First-principles data

Crystal & System & Method & Remark & Result \\
\hline
NiAl(110) (clean surface) & surface Ni atom (bonded to 6 Al and 4 Ni, and to N of the adsorbate; level with the adsorbate-free surface's top heavy atom) beside intact adsorbed NH2, adsorbate coverage of 1.08 per nm² & r²SCAN ΔSCF on r²SCAN+rVV10 geometries & its lab check passed, but had no case like this & Ni 2p3/2 core-level binding energy relative to E$_F$ (calibrated against one experimental peak) 852.52 eV; ΔE$_B$(Ni 2p3/2) relative to the substrate line -0.35 eV; Ni 2p3/2 BE shift from the substrate line (initial-state part only) -0.11 eV; relaxation contribution to the Ni 2p3/2 chemical shift with respect to the substrate peak -0.24 eV \\
clean NiSi(010) (Pnma setting, b the shortest axis) & surface Ni atom (bonded to 4 Si, and to Br of the adsorbate; 0.2 Å above the adsorbate-free surface's top heavy atom) beside intact adsorbed SiBr4, adsorbate coverage of 0.89 per nm² & RPBE ΔSCF on r²SCAN+rVV10 geometries & its lab check passed, but had no case like this; the thin slab distorts; the surface is metastable, as it has a lower form; its calibration, in a metal, may not carry over; at best metastable, as a reacted form is lower & Ni 2p3/2 core-level binding energy relative to E$_F$ (calibrated against one experimental peak) 852.87 eV \\